Computed values

At the r2SCAN on HSE06 geometries level, the P-F pair (P_{N}–F_{i}) in GaN (gallium nitride) (charge 0, spin 1/2, about Cs symmetry, nucleus: Ga with 4 N at 1.96 to 1.98 Å, 3.18 Å from the atom with the most spin) (remark: this charge is never the stable one) shows a quadrupole coupling eQVzz/h of ⁶⁹Ga of -5.87 MHz and a net spin on the atom (in its Voronoi cell) of -0.001 electrons.